Computed values

## NbTaTi2O8 in Pm, No. 6, (100)-plane biaxial strain: +2.4%
PBEsol results
strain-induced change in total energy: 9.684 meV/atom
avg. in-plane stress (+ = tension): 6.064 GPa

## Hf3Al3C5 in P63/mmc, +2% biaxial strain in the (0001) plane, other dimensions held
rSCAN results
computed E_g: 0.00 eV

## CuIn2Bi2 in I4mm
LDA results
average DOS within approximately ±0.2 eV of the Fermi level: 0.508 states/eV per atom

## SnBaP2O8 in P-3m1, No. 164
PBE results
remark: doubtful
hole effective mass (harmonic mean over directions): 1.587 m_0